Computed values

Formula, Symmetry, Functional, Result
ordered Mg₀.₇₅Zn₀.₂₅O, Pmn2₁, Boltzmann equation in r2SCAN, "share of the lattice thermal conductivity that is tunnelling between modes at 300 K by the Boltzmann equation in r2SCAN 1.27 %; ratio of the best direction's lattice thermal conductivity to the worst's at 300 K by the Boltzmann equation in r2SCAN 1.33; lattice thermal conductivity in its worst direction at 300 K by the Boltzmann equation in r2SCAN 27.03 W/(m K); mean width of the phonons, as a share of their frequency, at 300 K by the Boltzmann equation in r2SCAN 0.63 %; mean lattice thermal conductivity at 300 K by the Boltzmann equation in r2SCAN 30.63 W/(m K)"
GaTi₃O, Cmcm, "phonons alone in r2SCAN, at 300 K", "mean free path of electrons at 300 K in r2SCAN, with any correction for spin-orbit coupling 2.8 nm; phonon-limited resistivity at 300 K in r2SCAN, with any correction for spin-orbit coupling 54.62 μΩ cm"